optB88-vdW//rev-vdW-DF2 run on the reaction H2O* → OH* + H* on Hf/N-terminated HfN(100) (remark: not checked against measurements) finished: reaction energy E_rxn, non-interacting separate adsorbates = -1.51 eV
PBEsol on HSE06 geometries run on HfZrO4 (HZO) (space group Pc), Sr_{Hf}-Si_{Hf} associate, polar orthorhombic phase, Hf and Zr in alternate (001) planes, charge -1, spin 1/2, about C1 symmetry, nucleus: Zr with 7 O at 2.06 to 2.34 Å, 2.15 Å from the atom with the most spin (remark: this charge is never the stable one; the isotropic part lacks core polarization) finished: Zr-91 spin-dipolar hyperfine constant A_dip (A∥ = A_iso + 2A_dip) = -2.99 MHz
DD-PBE0 on r²SCAN geometries run on an extra Rh atom in amorphous TiSi2O6, charge +1, mean over cells (remark: not checked against measurements; a learned potential made the glass) finished: overall barrier to travel 10 Å from the most stable position = 1.21 eV
PBEsol run on AlN(10-10) surface with each top-layer Al capped by one OH and each top-layer N by one H, band of the antisymmetric Al-N stretch of NH bonded to three Al (one mode per cell) at the reacting site before the step O-H* + HfCl4 → O-HfCl3* + HCl, cell covering 0.9 square nanometres (remark: less sure, as it couples to atoms that were held) finished: harmonic normal-mode frequency = 645 cm^-1
DD-r²SCAN run on α-Al2O3 (space group R-3c), Hg on Al's site, net spin 1 μB at charge +2 and 2 μB at charge +1 (remark: such values missed their lab check) finished: Franck–Condon shift dFC in charge state +2, from the geometry of charge state +1 = 0.96 eV, Huang–Rhys factor for lattice relaxation after the charge-state change +1 → +2, evaluated in charge state +2 = 16, effective vibrational energy ħΩ of the charge +2 state along the +2/+1 configuration coordinate = 47 meV, Franck–Condon shift dFC in charge state +1, from the geometry of charge state +2 = 1.29 eV, Huang–Rhys factor for lattice relaxation after the charge-state change +2 → +1, evaluated in charge state +1 = 22, effective vibrational energy ħΩ of the charge +1 state along the +2/+1 configuration coordinate = 49 meV
rev-vdW-DF2 run on clean Mo(110), band of the rock of CH3 bonded to three Mo (mixed with the torsion of CH3 bonded to three Mo; the lower in wavenumber of 2 such; one mode per cell) at the reacting site before the step Me* + H* → CH4 (earlier: CH4 dissociates at a bond to H), cell covering 1.1 square nanometres (remark: not checked against measurements) finished: IR intensity per cell with the field normal to the surface = 0.0 km/mol
HISS run on O-site vacancy in amorphous quaternary In–W–Zn–O, In:W:Zn = 3:1:2, no. of sampled sites that can trap electrons: 24, Fermi level position: CBM (remark: a learned potential made the glass; not checked against measurements; single trapped electrons weren't searched, and may be lower in hybrids) finished: fraction of sites for which q = 0 is the stable charge state = 92 %, fraction of sites for which q = +2 is the stable charge state = 4 %, fraction of sites for which q = +1 is the stable charge state = 4 %
harmonic transition-state theory on optB88-vdW//rev-vdW-DF2 run on the reaction Ni(CH2CHCH2)(Cp)* → Ni(Cp)* + CH2CHCH2* on Ni-terminated δ-Ni2Si(100) (axes b < a < c) precovered with 22.9 Ni per nm², 1.05 nm² cell (remark: the same calculation in rev-vdW-DF2 missed its lab check on clean surfaces' barriers; an adsorbate's ring lies on the surface, and has nearly left its metal; an adsorbed state may be short-lived; the barrier may be too high, as the path starts above the reactants' lowest state; the program warned about an electronic state; no saddle was found on the path; may be too fast, as any rise to the separated fragments isn't counted) finished: base-10 logarithm of the forward reaction rate constant in s⁻¹ at 200 °C = 10.1, base-10 logarithm of the forward reaction rate constant in s⁻¹ at 300 °C = 10.8, base-10 logarithm of the forward reaction rate constant in s⁻¹ at 400 °C = 11.2
r²SCAN run on Pb2ZrTiO6 (space group R3m), Cr on Pb's site, on the 3a site with 9 O neighbours at a mean 2.77 Å (remark: a lower state may be missing) finished: Cr site-projected magnetic moment inside the PAW augmentation sphere, defect charge +1 = 2.63 μ_B, Cr site-projected magnetic moment inside the PAW augmentation sphere, defect charge 0 = 3.19 μ_B, Cr site-projected magnetic moment inside the PAW augmentation sphere, defect charge -1 = 3.15 μ_B
r²SCAN ΔSCF run on amorphous ZrO2 sandwiched between TiN(001) electrodes with 5.2 additional O atoms/nm², O atom (bonded to 1 Ti at 1.87 Å and 2 Zr at 2.12 to 2.22 Å; 2.8 Å from the defect's centre; 1.9 Å into the amorphous ZrO2 from the electrode's outer plane) at F on O's site (1.9 Å into the amorphous ZrO2 from the electrode's outer plane) in a stack (remark: atoms' shifts narrowly missed their lab check; one small model of the interface; the oxide's binding energies are probably too high) finished: O 1s core-electron binding energy (CEBE) from the Fermi level, with one-line calibration to experiment = 530.04 eV
HSE06 ΔSCF on r²SCAN geometries run on ZB gallium arsenide, Cu_{Ga}-As_{Ga} associate, charge 0, atom: As with 1 Cu at 2.36 Å and 3 Ga at 2.41 to 2.42 Å, 2.4 Å from the defect (remark: such values missed their lab check; one k-point can split like atoms by about 0.3 eV) finished: As 3d core-level shift (CLS) referenced to the ideal bulk crystal = -0.52 eV
RPBE on r²SCAN+rVV10 geometries run on short-circuited Ru(0001)/HfO2(111)/Ru(0001) capacitor with a polar Pca2_1 film, 6 cation planes thick, hcp Ru strained to fit the film, abrupt single-domain model, polarization counted from cubic fluorite, with 1 O added for each outermost cation at its top interface, polarized away from the top interface (remark: not checked against measurements) finished: E⊥ in the film (normal to the film plane, negative if opposing P) = -4.0 MV/cm